Computed values

the AbC/AcB structure of antiparallel (AP) bilayer PtSe<sub>2</sub> (under a vertical pressure of 1 GPa, sites lettered from the bottom, anions in capitals) was studied in rev-vdW-DF2 (remark: not checked against measurements; sensitive to the choice of valence shells), where its interlayer spacing between the facing atomic planes equals 2.684 Å.

Within PBEsol ΔSCF on r2SCAN+rVV10 geometries, a surface Zn atom (bonded to 3 O, and to C of the adsorbate; 1.7 Å below the adsorbate-free surface's top heavy atom) beside intact adsorbed Pt(MeCp)Me3 on InGaZnO<sub>4</sub> (amorphous, bare surface) (coverage 0.86 per nm²) (remark: its lab check passed, but had no case like this; one small patch, and a learned potential made the glass; its calibration, in a metal, may not carry over) is found to have a core-level Zn 2p3/2 binding energy (from the vacuum level of the adsorbate-free surface, calibrated to one measured line) of 1027.23 eV.

Within DFT (r2SCAN), Mg on Ru's site at the top of the slip by 1/3[1-100] on (0001) in Ru in P63/mmc (remark: not checked against measurements; the reference site may not be converged) is found to have a segregation energy (on the site nearest the fault plane, negative if bound) of -0.698 eV and a change in the fault energy per 1% of sites (estimated for a dilute random solution) of -26.9 mJ/m².

the Tc + Bi system (two neutral atoms in free space) (lowest electronic state found, classical scattering by the repulsive part of the potential, by centre-of-mass energy) was studied in scalar-relativistic LDA (remark: not checked against measurements), where its momentum-transfer cross section (at 100 eV) equals 5.73 Å², its momentum-transfer cross section (at 300 eV) equals 3.72 Å², its momentum-transfer cross section (at 1000 eV) equals 2.12 Å² and its momentum-transfer cross section (at 3000 eV) equals 1.19 Å².

Within PBE0-D3(BJ), the gas-phase reaction Sc(hfac)3 + H2O → Sc(OH)(hfac)2 + Hhfac (hfac: hexafluoroacetylacetonato) (remark: not checked against measurements) is found to have a reaction enthalpy at 298 K of 92.1 kJ/mol and a reaction entropy at 298 K and 1 bar of 64 J/(mol K).

Within r2SCAN ΔSCF on r2SCAN+rVV10 geometries, a Ga atom (in C2H6Ga; bonded to 2 C, and to Cl of the surface) of reacted GaMe3 (split into C2H6ClGa (with Cl from the slab, with no bond to the surface) and CH3 (on Si)) on (2×1)-reconstructed Si(100) surface with each dimer atom capped by one Cl (coverage 0.85 per nm²) (remark: its lab check passed, but had no case like this; its calibration, in a metal, may not carry over; other products may be lower) is found to have a core-level Ga 2p3/2 binding energy (from the vacuum level of the adsorbate-free surface, calibrated to one measured line) of 1123.19 eV.

Within r2SCAN+rVV10, atomic F adsorbed on hydroxylated monoclinic HfO2(-111), with 2.3 terminal OH and 2.3 bridging OH per nm² (coverage 0.76 per nm²) is found to have a deformation energy of the surface of 2.00 eV, an interaction energy of the deformed adsorbate and surface of -4.98 eV, a nonlocal dispersion term of the adsorption energy of -0.11 eV, a zero-point energy change on adsorption of 0.06 eV and a highest harmonic wavenumber of the adsorbate of 440 cm-1.

Within a collision-limit estimate on ωB97M(2)//PBE0-D3(BJ), the gas-phase reaction YCl3(PH3) → YCl3 + PH3 (remark: not checked against measurements) is found to have a log10 of an upper bound on the high-pressure rate constant in s⁻¹ (200 °C) of 7.6, a log10 of an upper bound on the high-pressure rate constant in s⁻¹ (300 °C) of 9.2 and a log10 of an upper bound on the high-pressure rate constant in s⁻¹ (400 °C) of 10.3.

the Ar + Fe system (two neutral atoms in free space) (lowest electronic state found, positive if the Fe end is positive) was studied in scalar-relativistic r2SCAN, where its dipole moment (3 Å apart) equals -1.19 D.

the In⁺ + O<sub>2</sub>CH + 2e⁻ product channel in the electron ionization of gas-phase In(O<sub>2</sub>CH) was studied in PBE0-D3(BJ)//ωB97X-D3(BJ) (remark: not checked against measurements), where its thermochemical threshold energy at 0 K equals 10.12 eV.

Within r2SCAN on r2SCAN+rVV10 geometries, a freestanding (001)-oriented ZrO<sub>2</sub> thin film 12 cation layers thick, cut from the ferroelectric orthorhombic Pca2_1 phase (polar axis c, with 2 H2O taken up on each face and 1 × (H⁺ taken off on the positive face and H⁺ added on the negative face) per 27 Å² cell) (remark: not checked against measurements) is found to have a surface energy (mean of both faces, relative to the crystal and free H2O at 0 K) of -0.2 J/m2, an energy relative to the bulk monoclinic (P21/c) phase and free H2O at 0 K of 18.8 meV per cation and an energy of the crystal that it was cut from relative to the bulk monoclinic (P21/c) phase of 50.0 meV per cation.

Within r2SCAN+rVV10//rev-vdW-DF2, SiHF<sub>3</sub>* dissociation to SiF<sub>3</sub>* + H* on the CoSi(100) surface exposing both Co and Si (remark: the same calculation in rev-vdW-DF2 missed its lab check; the slab's lower magnetic state isn't used) is found to have an activation barrier from the adsorbed reactant of 0.23 eV and an energy of the transition state relative to the gas-phase reactant of -1.20 eV.

an additional sodium atom in the amorphous TiSi<sub>2</sub>O<sub>6</sub> matrix (Fermi level at mid-gap) was studied in HSE06 on r2SCAN geometries (remark: not checked against measurements; a learned potential made the glass), where its most stable charge state equals 1 e.

Within HSE06 on r2SCAN geometries, an O atom (bonded to 1 In and 2 Zn at 1.99 to 2.04 Å) in non-crystalline In–Ga–Zn oxide with [In]:[Ga]:[Zn] = 5:1:3 (defect-free, quenched sample 2) (remark: such values missed their lab check; a learned potential made the glass) is found to have a quadrupole coupling C_Q of ¹⁷O of -5.25 MHz.

A freestanding (001) thin film (t = 1.18 nm) of niobium arsenide (NbAs) in I4<sub>1</sub>md (8 atomic layers, unlike faces with the top one Nb-terminated, with 8.3 H atoms/nm² adsorbed in an ordered layer on the top face) was studied in DFT (r2SCAN) (remark: magnetic here, unlike the bulk, perhaps spuriously; functionals differ widely on its moments), where its density of states at the Fermi level (per atom of the conductor) equals 0.326 states/(eV atom).

Within rev-vdW-DF2, MoF<sub>4</sub>(ads) → MoF<sub>3</sub>(ads) + F(ads) on the Mo(321) surface (remark: this method missed its lab check) is found to have an activation barrier from the adsorbed reactant of 0.13 eV.